Calculated properties

- amorphous In-Ga oxide (In:Ga = 1:2), O atom (bonded to 1 In and 2 Ga at 1.86 to 2.06 Å), defect-free, quenched sample 6: HSE06 on r2SCAN geometries (remark: such values missed their lab check; a learned potential made the glass) quadrupole coupling C_Q of ¹⁷O 5.64 MHz
- amorphous In-Ga oxide (In:Ga = 3:1), O atom (bonded to 4 In; 2.77 Å from the defect) (the lower in coupling of 2 such) at an O vacancy holding two H (charge +2; as one H on metal and a hydroxyl; the missing O was bonded to 3 In and 1 Ga; nearest metals In at 2.1 Å, Ga at 2.2 Å, In at 2.2 Å, In at 2.5 Å and In at 3.4 Å): r2SCAN meta-GGA (remark: such values missed their lab check; a learned potential made the glass) quadrupole coupling C_Q of ¹⁷O -1.76 MHz, field-gradient asymmetry η 0.45